{"formula": "Ga4NAs2Sb", "sg": "I-4", "xc": "TASK", "computed minimum direct energy gap [eV]": 0.435}
{"formula": "SbAs3O2S4", "sg": "Cm", "xc": "rVV10", "volumetric mass density [g/cm3]": 4.129, "average nearest-neighbour interatomic distance [Å]": 2.213, "lattice constant a [Å]": 14.91, "lattice parameter b [Å]": 3.592, "c-axis lattice parameter [Å]": 7.614, "β (conventional cell) [deg]": 90.23}